Simulation summary

[DFT-r2SCAN] HfZrO4 (Pc), Ta on Hf's site next to a vacancy of Zr, polar orthorhombic phase, Hf and Zr in alternate (001) planes, charge -3 (remark: such values missed their lab check): defect-induced change in the 1s binding energy of one oxygen atom 4.2 Å from the center of the defect (initial-state model, relative to the perfect crystal) = -1.09 eV
[DFT-r2SCAN] monoclinic ZrO2 (P2_1/c, #14), substitutional Nb on the Zr site paired with substitutional Cl on the O site, charge -2, on the O site with 3 Zr at 2.05 to 2.16 Å (remark: such values missed their lab check): defect-induced change in the 1s binding energy of one oxygen atom 3.4 Å from the center of the defect (initial-state model, relative to the perfect crystal) = -0.54 eV, defect-induced change in the 1s binding energy of one oxygen atom 3.6 Å from the center of the defect (initial-state model, relative to the perfect crystal) = -0.12 eV, defect-induced change in the 1s binding energy of one oxygen atom 3.7 Å from the center of the defect (initial-state model, relative to the perfect crystal) = -0.38 eV, defect-induced change in the 1s binding energy of one oxygen atom 3.8 Å from the center of the defect (initial-state model, relative to the perfect crystal) = -0.09 eV, defect-induced change in the 1s binding energy of one oxygen atom 4.5 Å from the center of the defect (initial-state model, relative to the perfect crystal) = -0.55 eV, defect-induced change in the 1s binding energy of one oxygen atom 4.7 Å from the center of the defect (initial-state model, relative to the perfect crystal) = -0.48 eV
[DFT-r2SCAN] beta-Ga2O3, substitutional Zn on the Ga site paired with substitutional S on the O site, charge +3, on the Ga site with 6 O at 1.94 to 2.08 Å and the O site with 4 Ga at 1.87 to 2.07 Å (remark: such values missed their lab check): defect-induced change in the 1s binding energy of one oxygen atom 2.0 Å from the center of the defect (initial-state model, relative to the perfect crystal) = 2.89 eV, defect-induced change in the 1s binding energy of one oxygen atom 2.1 Å from the center of the defect (initial-state model, relative to the perfect crystal) = 2.87 eV, mean initial-state O 1s binding energy shift of 2 atoms at 2.3 Å from the defect centre, relative to the pristine crystal = 1.29 eV, defect-induced change in the 1s binding energy of one oxygen atom 2.7 Å from the center of the defect (initial-state model, relative to the perfect crystal) = 0.78 eV, defect-induced change in the 1s binding energy of one oxygen atom 3.0 Å from the center of the defect (initial-state model, relative to the perfect crystal) = 1.56 eV, defect-induced change in the 1s binding energy of one oxygen atom 3.6 Å from the center of the defect (initial-state model, relative to the perfect crystal) = 1.47 eV
[DFT-r2SCAN] monoclinic HfO2 (P21/c), Sc on Hf's site next to a vacancy of O, charge +1, on the O site with 3 Hf at 2.04 to 2.14 Å (remark: such values missed their lab check): initial-state O 1s core-level binding-energy shift relative to the perfect crystal (single atom 3.1 Å from the defect center, lower value of the 2 inequivalent sites at that distance) = 0.07 eV, initial-state O 1s core-level binding energy shift relative to the pristine crystal for an atom 3.1 Å from the defect center (higher value of 2 inequivalent site types at that distance) = 0.23 eV, initial-state O 1s core-level binding-energy shift relative to the perfect crystal (single atom 3.2 Å from the defect center, lower value of the 2 inequivalent sites at that distance) = 0.40 eV, initial-state O 1s core-level binding energy shift relative to the pristine crystal for an atom 3.2 Å from the defect center (higher value of 2 inequivalent site types at that distance) = 0.76 eV, defect-induced change in the 1s binding energy of one oxygen atom 3.3 Å from the center of the defect (initial-state model, relative to the perfect crystal) = 0.22 eV, defect-induced change in the 1s binding energy of one oxygen atom 4.2 Å from the center of the defect (initial-state model, relative to the perfect crystal) = 0.19 eV
[DFT-r2SCAN] hexagonal La2O3, substitutional Si on the La site paired with substitutional Ge on the La site, charge 0 (remark: such values missed their lab check): defect-induced change in the 1s binding energy of one oxygen atom 1.4 Å from the center of the defect (initial-state model, relative to the perfect crystal) = 0.17 eV, defect-induced change in the 1s binding energy of one oxygen atom 2.0 Å from the center of the defect (initial-state model, relative to the perfect crystal) = 0.16 eV, mean initial-state O 1s binding energy shift of 2 atoms at 2.4 Å from the defect centre, relative to the pristine crystal = 0.51 eV, mean initial-state O 1s binding energy shift of 2 atoms at 3.1 Å from the defect centre, relative to the pristine crystal = 0.41 eV, mean initial-state O 1s binding energy shift of 2 atoms at 3.5 Å from the defect centre, relative to the pristine crystal = -0.24 eV, defect-induced change in the 1s binding energy of one oxygen atom 4.0 Å from the center of the defect (initial-state model, relative to the perfect crystal) = 0.42 eV
[DFT-r2SCAN] tetragonal TiSrO3, vacant O site paired with substitutional Mg on the Ti site, charge 0, on the O site with 2 Ti at 1.96 Å and 4 Sr at 2.76 Å (remark: such values missed their lab check): mean initial-state O 1s binding energy shift of 3 atoms at 2.1 Å from the defect centre, relative to the pristine crystal = -0.22 eV, defect-induced change in the 1s binding energy of one oxygen atom 2.2 Å from the center of the defect (initial-state model, relative to the perfect crystal) = -0.23 eV, defect-induced change in the 1s binding energy of one oxygen atom 3.0 Å from the center of the defect (initial-state model, relative to the perfect crystal) = -0.21 eV, mean initial-state O 1s binding energy shift of 3 atoms at 3.3 Å from the defect centre, relative to the pristine crystal = 0.12 eV, defect-induced change in the 1s binding energy of one oxygen atom 3.4 Å from the center of the defect (initial-state model, relative to the perfect crystal) = 0.06 eV, defect-induced change in the 1s binding energy of one oxygen atom 4.9 Å from the center of the defect (initial-state model, relative to the perfect crystal) = 0.73 eV
[DFT-r2SCAN] zircon-type HfSiO4, vacant O site paired with substitutional P on the Si site, charge -3 (remark: such values missed their lab check): defect-induced change in the 1s binding energy of one oxygen atom 1.5 Å from the center of the defect (initial-state model, relative to the perfect crystal) = -0.80 eV, defect-induced change in the 1s binding energy of one oxygen atom 2.1 Å from the center of the defect (initial-state model, relative to the perfect crystal) = -2.63 eV, defect-induced change in the 1s binding energy of one oxygen atom 2.2 Å from the center of the defect (initial-state model, relative to the perfect crystal) = -2.45 eV, initial-state O 1s core-level binding-energy shift relative to the perfect crystal (single atom 3.2 Å from the defect center, lower value of the 2 inequivalent sites at that distance) = -0.95 eV, initial-state O 1s core-level binding energy shift relative to the pristine crystal for an atom 3.2 Å from the defect center (higher value of 2 inequivalent site types at that distance) = -0.86 eV, defect-induced change in the 1s binding energy of one oxygen atom 3.3 Å from the center of the defect (initial-state model, relative to the perfect crystal) = -0.76 eV
[DFT-r2SCAN] alpha-Al2O3 (R-3c), Ca on Al's site next to Hf on Al's site, charge 0 (remark: such values missed their lab check): mean initial-state O 1s binding energy shift of 3 atoms at 1.6 Å from the defect centre, relative to the pristine crystal = -0.12 eV, mean initial-state O 1s binding energy shift of 3 atoms at 2.8 Å from the defect centre, relative to the pristine crystal = -0.83 eV, mean initial-state O 1s binding energy shift of 3 atoms at 3.0 Å from the defect centre, relative to the pristine crystal = 0.36 eV, mean initial-state O 1s binding energy shift of 2 atoms at 4.6 Å from the defect centre, relative to the pristine crystal = -0.32 eV
[DFT-r2SCAN] cubic Sc2O3 (Ia-3, #206), H interstitial paired with substitutional Mg on the Sc site, charge 0, on the Sc site with 6 O at 2.08 to 2.16 Å (remark: such values missed their lab check): mean initial-state O 1s binding energy shift of 2 atoms at 3.5 Å from the defect centre, relative to the pristine crystal = 0.06 eV, defect-induced change in the 1s binding energy of one oxygen atom 3.9 Å from the center of the defect (initial-state model, relative to the perfect crystal) = 0.03 eV
[DFT-r2SCAN] rhombohedral perovskite AlLaO3, vacant O site paired with substitutional N on the O site, charge +1 (remark: such values missed their lab check): defect-induced change in the 1s binding energy of one oxygen atom 3.3 Å from the center of the defect (initial-state model, relative to the perfect crystal) = 0.38 eV, defect-induced change in the 1s binding energy of one oxygen atom 3.5 Å from the center of the defect (initial-state model, relative to the perfect crystal) = 0.42 eV, defect-induced change in the 1s binding energy of one oxygen atom 3.8 Å from the center of the defect (initial-state model, relative to the perfect crystal) = 0.35 eV, defect-induced change in the 1s binding energy of one oxygen atom 4.9 Å from the center of the defect (initial-state model, relative to the perfect crystal) = 0.46 eV
[DFT-r2SCAN] bixbyite Y2O3, vacant O site paired with substitutional Al on the Y site, charge 0, on the Y site with 6 O at 2.25 to 2.33 Å (remark: such values missed their lab check): defect-induced change in the 1s binding energy of one oxygen atom 2.4 Å from the center of the defect (initial-state model, relative to the perfect crystal) = 0.17 eV, defect-induced change in the 1s binding energy of one oxygen atom 2.6 Å from the center of the defect (initial-state model, relative to the perfect crystal) = 0.17 eV, mean initial-state O 1s binding energy shift of 2 atoms at 2.7 Å from the defect centre, relative to the pristine crystal = -0.41 eV, defect-induced change in the 1s binding energy of one oxygen atom 2.8 Å from the center of the defect (initial-state model, relative to the perfect crystal) = 0.17 eV, defect-induced change in the 1s binding energy of one oxygen atom 3.4 Å from the center of the defect (initial-state model, relative to the perfect crystal) = 0.06 eV, defect-induced change in the 1s binding energy of one oxygen atom 3.5 Å from the center of the defect (initial-state model, relative to the perfect crystal) = 0.09 eV